Calculated properties

* trigonal AlGa2P3 in P3m1, neutral aluminum antisite on the gallium site (AlGa) (site 3 of 4), supercell of 48 atoms: HSE06 computed widest gap near the Fermi level 2.228 eV, computed gap between filled and empty levels 2.228 eV
* HfSnTeSSe2, sheet: RPBE formation energy -0.76 eV per atom
* HgZnS2 in P3m1, (11-20) surface, 5.9 Å film: PBE electron affinity 4.10 eV
* orthorhombic In4SSe3 in Pmn21: HSE06@PBE computed smallest direct gap 1.115 eV
* ZnPt in P213: r2SCAN density of states within about 0.2 eV of the Fermi level 0.380 states/eV per atom
* Nb, (1 1 0) face, 4.7 Å thick layer: PBE work function 4.43 eV [experimental value: work function = 4.33 eV ((110) face, photoelectric)]
* trigonal AlIn2N3 in P3m1, neutral nitrogen vacancy (VN) (site 6 of 6), 36-atom supercell, referenced to the pure elements: MACE-MPA-0 (machine-learned potential) formation energy 3.24 eV
* tetragonal FeNi6Pt in P4/mmm, aluminum dopant on a platinum site (AlPt), sublattice concentration 1/4: PBEsol lattice constant a 3.543 Å, lattice constant c 7.038 Å, mean distance from the doped site to its 12 nearest neighbours 2.510 Å, change in volume per atom -0.828 %